Computed values

LaMg₂Pd intermetallic (Cmcm, #63); r2SCAN; resistivity rise at 300 K 0.35 % per K; resistivity at 77 K 8.4 μΩ cm; resistivity of 8nm wire along best of three axes at 300 K 39 μΩ cm; current weighted mean free path at 300 K 5.3 nm; Drude lifetime at 300 K 11 fs; electronic thermal conductivity by Wiedemann Franz at 300 K 17 W/(m K)
hafnium gallium nitride Hf₂GaN (P6₃/mmc, #194); PBEsol+SOC; resistivity rise at 300 K 0.38 % per K; resistivity at 77 K 3.9 μΩ cm; resistivity of 8nm wire along best of three axes at 300 K 37 μΩ cm; current weighted mean free path at 300 K 7.9 nm; Drude lifetime at 300 K 13 fs; electronic thermal conductivity by Wiedemann Franz at 300 K 30 W/(m K)